Computed values

Q: What does DFT (PBEsol) give for the band of the torsion of CH3 bonded to N (the higher in wavenumber of 2 such; 6 modes per cell) at the reacting site after the step Ta(NMe2)5 → Ta(NMe2)4* + NMe2* on clean (0001) surface of ruthenium (cell covering 1.0 square nanometres) (remark: such values missed their lab check in r2SCAN+rVV10; another conformer than in r2SCAN+rVV10; the product may have lower forms)?
A: The intensity-weighted mean harmonic frequency is 380 cm-1.

Q: What does r²SCAN+rVV10 give for the band of the up-and-down vibration of H bonded to three Rh (one mode per cell) at the reacting site before the step F* + H* → HF (earlier: HF dissociates at a bond to H) on clean (111) surface of rhodium (cell covering 1.0 square nanometres) (remark: such values missed their lab check in r2SCAN+rVV10)?
A: The vibrational frequency in the harmonic approximation is 1127 cm-1 and the harmonic band position after H → D exchange is 798 cm-1.